Calculated properties

When the (100) tetragonal Ge2 La1 Rh1 Zn1 surface (I-4m2) (8.3 Å thin film) is calculated with r2SCAN+SOC, the electronic density of states near the Fermi level (within about 0.2 eV) is 0.537 states/eV per atom.